DFT results

SiH3Cl on nickel-terminated δ-Ni2Si(100) (axes b < a < c) with a pre-existing CO coverage of 5.7 per nm², surface cell area 1.05 nm² by rev-vdW-DF2 (remark: the layer rearranges into a higher form than its reference, and a lower one may exist; it may split as it lands) → shortest bond from adsorbate Si to surface Ni 2.25 Å, shortest bond from adsorbate H to surface Ni 1.56 Å, longest Si-H bond length within the adsorbate 1.77 Å, Si-Cl bond length within the adsorbate 2.07 Å